Simulation summary

Crystal  Space group  Theory  Result
In6Ga3Sn  R32  r2SCAN  interband imaginary permittivity ε″ at 3 eV 7.2; interband imaginary permittivity ε″ at 5 eV 1.6
ScHfIrAu  P4mm  r2SCAN  interband imaginary permittivity ε″ at 3 eV 7.8; interband imaginary permittivity ε″ at 5 eV 14
Ca2MgZn2  C2/c  r2SCAN  interband imaginary permittivity ε″ at 0.5 eV 113; interband imaginary permittivity ε″ at 0.75 eV 69; interband imaginary permittivity ε″ at 1 eV 40; interband imaginary permittivity ε″ at 1.25 eV 24; interband imaginary permittivity ε″ at 1.5 eV 15; interband imaginary permittivity ε″ at 2 eV 6.8
La2Pt4Ga3Sb  P-4m2  r2SCAN  interband imaginary permittivity ε″ at 0.5 eV 67; interband imaginary permittivity ε″ at 0.75 eV 58; interband imaginary permittivity ε″ at 1 eV 39; interband imaginary permittivity ε″ at 1.25 eV 26; interband imaginary permittivity ε″ at 1.5 eV 21; interband imaginary permittivity ε″ at 2 eV 13
Sr3Al3Ge2  Cmcm  r2SCAN  interband imaginary permittivity ε″ at 3 eV 14; interband imaginary permittivity ε″ at 5 eV 5.5
Y6Pt5Au  Cmmm  r2SCAN  interband imaginary permittivity ε″ at 0.5 eV 17; interband imaginary permittivity ε″ at 0.75 eV 6.4; interband imaginary permittivity ε″ at 1 eV 4.3; interband imaginary permittivity ε″ at 1.25 eV 4.2; interband imaginary permittivity ε″ at 1.5 eV 5.8; interband imaginary permittivity ε″ at 2 eV 9.2
MnZn2Ga  I4/mmm  r2SCAN  interband imaginary permittivity ε″ at 0.5 eV 80; interband imaginary permittivity ε″ at 0.75 eV 47; interband imaginary permittivity ε″ at 1 eV 30; interband imaginary permittivity ε″ at 1.25 eV 19; interband imaginary permittivity ε″ at 1.5 eV 14; interband imaginary permittivity ε″ at 2 eV 23
Y5Ga2Bi  I4/mcm  r2SCAN  interband imaginary permittivity ε″ at 3 eV 11; interband imaginary permittivity ε″ at 5 eV 7.5
La3Ir2Sn4  C2/m  r2SCAN  interband imaginary permittivity ε″ at 0.5 eV 42; interband imaginary permittivity ε″ at 0.75 eV 33; interband imaginary permittivity ε″ at 1 eV 26; interband imaginary permittivity ε″ at 1.25 eV 23; interband imaginary permittivity ε″ at 1.5 eV 20; interband imaginary permittivity ε″ at 2 eV 16
Sr2MgPd4Al3  P-4m2  r2SCAN  interband imaginary permittivity ε″ at 3 eV 4.2; interband imaginary permittivity ε″ at 5 eV 4.0
Ce2YNi2Si2  R-3m  r2SCAN  interband imaginary permittivity ε″ at 0.5 eV 55; interband imaginary permittivity ε″ at 0.75 eV 42; interband imaginary permittivity ε″ at 1 eV 43; interband imaginary permittivity ε″ at 1.25 eV 38; interband imaginary permittivity ε″ at 1.5 eV 31; interband imaginary permittivity ε″ at 2 eV 24
Sc2NiAu  P4/mmm  r2SCAN  interband imaginary permittivity ε″ at 0.5 eV 17; interband imaginary permittivity ε″ at 0.75 eV 11; interband imaginary permittivity ε″ at 1 eV 7.6; interband imaginary permittivity ε″ at 1.25 eV 4.7; interband imaginary permittivity ε″ at 1.5 eV 4.1; interband imaginary permittivity ε″ at 2 eV 6.0
TaNb2W  P4/mmm  r2SCAN  interband imaginary permittivity ε″ at 0.5 eV 36; interband imaginary permittivity ε″ at 0.75 eV 11; interband imaginary permittivity ε″ at 1 eV 8.2; interband imaginary permittivity ε″ at 1.25 eV 9.7; interband imaginary permittivity ε″ at 1.5 eV 13; interband imaginary permittivity ε″ at 2 eV 20
YMg2CuAu4  R-3m  r2SCAN  interband imaginary permittivity ε″ at 0.5 eV 70; interband imaginary permittivity ε″ at 0.75 eV 42; interband imaginary permittivity ε″ at 1 eV 43; interband imaginary permittivity ε″ at 1.25 eV 36; interband imaginary permittivity ε″ at 1.5 eV 29; interband imaginary permittivity ε″ at 2 eV 12
Ti5Co  P63/mmc  r2SCAN  interband imaginary permittivity ε″ at 3 eV 18; interband imaginary permittivity ε″ at 5 eV 7.5
La2Ni4GaP3  P-4m2  r2SCAN  interband imaginary permittivity ε″ at 0.5 eV 50; interband imaginary permittivity ε″ at 0.75 eV 28; interband imaginary permittivity ε″ at 1 eV 18; interband imaginary permittivity ε″ at 1.25 eV 17; interband imaginary permittivity ε″ at 1.5 eV 17; interband imaginary permittivity ε″ at 2 eV 11